Simulation summary

Formula  Space group  System  Theory  Remark  Result
interstitial O near the a-HfO2/a-InGaZn4O7 interface  -  1.2 Å from interface 1 in a-HfO2, bonded to 2 O for q = +2 and to 2 Hf + 1 Zn for q = -2  DFT-r2SCAN  one site in one model; one charge is only metastable; the glass itself may hold the carrier; the defect moves or rebonds away from this site; the same calculation in HSE06 missed its lab check  +1/0 trap level above the valence band edge of amorphous InGaZn4O7 -0.31 eV
amorphous Si2N2O  -  reaction Si-O + H2O → Si-OH + H-O of one molecule with one Si-O bond, at one 1.63 Å bond picked for a low transition state, with the attacked Si bonded to 3 O and 1 N, and the leaving O to 2 Si at an angle of 120° to the bond  r²SCAN+rVV10  a learned potential made the glass  calculated E_LUMO − E_HOMO at Γ for the starting cell without the molecule 4.11 eV; calculated supercell band gap at Γ with the unreacted molecule nearby 4.11 eV
[In(N2H5)(OH)(H2O)4]3+ in water  -  octahedral, singlet, ligand bound by 1 amine N, protonated at amine N; ligand, in any protonation state: hydrazine  ωB97M-V/SMD//B3LYP-D4 with no outer waters  -  IAO partial charge of In 1.69 e; sum of IAO partial charges over the atoms of the N2H5 ligand 1.09 e; mean IAO charge of the aqua ligands 0.19 e; IAO fragment charge of the hydroxido ligand -0.54 e; net atomic charge of the most positive H from IAO population analysis 0.448 e
m-zirconium(IV) oxide  -  oxygen self-interstitial (O_i), charge -1, spin 1/2, about C1 symmetry, nucleus: O with 3 Zr at 2.05 to 2.16 Å, 2.52 Å from the atom with the most spin  r²SCAN on HSE06 geometries  this charge is never the stable one; the sign means little, as η is near 1  ¹⁷O quadrupole coupling constant 0.71 MHz
reaction Mo(PhEt)* → Mo* + PhEt* on Mo(110) precovered with 8.0 O per nm²  -  1.12 nm² cell, PhEt: ethylbenzene  optB88-vdW//rev-vdW-DF2  the same calculation in rev-vdW-DF2 missed its lab check on clean surfaces' barriers; only an estimate, as no saddle converged  activation energy from the adsorbed reactant 1.92 eV
Si(001)-(2×1):H with one Ge atom in the nearest like top-layer position not directly bonded to the reaction site, which is itself not part of the H coverage  -  reaction Si2H6(g) → SiH3* + SiH3* (dissociative adsorption) at the two atoms of one dimer (bare Si and bare Si), periodic surface cell, 2.36 nm²  transition-state theory on r²SCAN+rVV10  this method missed its lab check on barriers  log₁₀ of the first-order rate constant for reaction from the adsorbed state, in s⁻¹, at 800 °C 10.0; log₁₀ of the first-order rate constant for reaction from the adsorbed state, in s⁻¹, at 1000 °C 10.3
Si-C bond breaking by HF in the water-solvated SiF3-CH3 cluster model of a low-permittivity organosilicate  -  associative attack at 1 molar etchant, with 4 more water molecules included explicitly  r²SCAN-D4/SMD//B3LYP-D4  this method missed its lab check; the change with temperature is unreliable  log10 of the Eyring rate constant per bond (s⁻¹) at 80 °C and 1 M etchant -7.1
the gas-phase reaction InMe2F → InMe2 + F  -  -  PBE0-D3(BJ)  not checked against measurements  bond dissociation enthalpy at 298 K 493.1 kJ mol⁻¹; reaction entropy ΔSr (298 K, 1 bar) 134 J/(mol K)
rutile SnO2  P42/mnm  Ti on Sn's site, neutral, averaged over directions  PBEsol (partly with r²SCAN force constants) + T-matrix and Boltzmann transport  the same calculation in r2SCAN missed its lab check  κph (T = 300 K, n_def = 1 × 10¹⁷ cm⁻³) 38.4 W/(m·K); kL (300 K, defect conc. 1e18 cm⁻³) 38.3 W/(m·K); κL at 300 K with 1 × 10¹⁹ defects/cm³ 37.9 W/(m·K); 300 K lattice thermal conductivity at a defect density of 1E20 cm-3 34.4 W/(m·K); κ_lat(300 K) at a defect concentration of 1×10²¹ cm⁻³ 21.8 W/(m·K)
amorphous SiO2 with 4.1 OH per nm²  -  reaction O-H* + Hf(MeCp)2Me(OMe) → O-Hf(MeCp)2Me* + MeOH (Hf(MeCp)2Me(OMe) = methoxo(methyl)bis(methylcyclopentadienyl)hafnium) at a full inhibitor layer of butylphosphonic acid (bound by BuPO3H2 + OH* → PC4H10O3* + H2O; 3.4 per nm²), 1.45 nm² cell  r²SCAN+rVV10  a spectator ligand has slipped on or left its metal; an unconfirmed saddle; one patch of a glass that a learned potential made; the slab has a lower form  shorter active H-O distance in the transition state 1.00 angstrom; larger reactive H-O separation at the transition state 1.65 angstrom; shorter active Hf-O distance in the transition state 2.13 angstrom; larger reactive Hf-O separation at the transition state 2.56 angstrom
P21/c ZrO2 co-doped with 6.25% La on the cation sublattice and 3.12% F on the anion sublattice  -  stress-free, Zr30La2O62F2 SQS supercell, one configuration  DFT (LDA)  not checked against measurements  mean optical dielectric constant 5.20
CNH* → NH* + C* on Co/Si-terminated CoSi(100)  -  -  harmonic transition-state theory on rev-vdW-DF2  this method missed its lab check on barriers; the surface itself rearranges  log10(k_rev/s⁻¹) at 300 °C, per site at unit coverages 3.7